Computed values

Ba3Re2MnO9 (P63/mmc) by PBE+U => net spin moment 0.00 μ_B/atom
γ-Co2SiO4, at a pressure of 4 GPa by DFT-PBE => net spin moment 0.86 μ_B/atom
L10 PdFe, at a pressure of 1.5 GPa by DFT-r2SCAN => net spin moment 1.75 μ_B/atom [measured: PdFe (disordered fcc, Fm-3m) at ambient pressure: saturation moment per atom 1.5 μB (298 K, atomically disordered)]
RuWO5 (I4mm) by DFT-PBEsol => net spin moment 0.13 μ_B/atom
manganese zirconium oxide (MnZrO3) (R-3, no. 148) by MS2 => net spin moment 0.00 μ_B/atom
KMnSe2 (R3m) by DFT-PBEsol (remark: not the ground state) => net spin moment 1.00 μ_B/atom
MgVPI (P4/mmm) by DFT-r2SCAN => net spin moment 0.00 μ_B/atom
lithium manganese arsenide (LiMnAs) (P4/nmm, no. 129), biaxially strained by +1% in the (001) plane, cell otherwise fixed by DFT (LDA) => net spin moment 0.00 μ_B/atom
ScCrO3 (R3c), spins ferromagnetic by DFT-PBE => net spin moment 0.60 μ_B/atom
calcite-type FeBO3 (R-3c), spins alternating (0001) planes by DFT-PBEsol => net spin moment 0.00 μ_B/atom
Ta4MoWCo2 intermetallic (P4/mmm, no. 123), (110) in-plane biaxial strain of +1.5% by DFT-PBE => net spin moment 0.26 μ_B/atom
GdLuO3 (P3m1) by HSEsol => net spin moment 1.40 μ_B/atom